We ran r2SCAN meta-GGA on TaGaO4 (space group Cmmm) and found that its ΔH_f is -2.66 eV atom⁻¹.

We ran r2SCAN meta-GGA on Lu8Ca3SrO16 (space group Pmc21) and found that its ΔH_f is -3.64 eV atom⁻¹.

When Ag (space group C2/m) (nonmagnetic calculation) is calculated with r2SCAN+rVV10, the ΔH_f is 0.09 eV atom⁻¹.

When Sn3Ti4CaO12 (space group Pmmn) is calculated with r2SCAN meta-GGA, the ΔH_f is -2.69 eV atom⁻¹.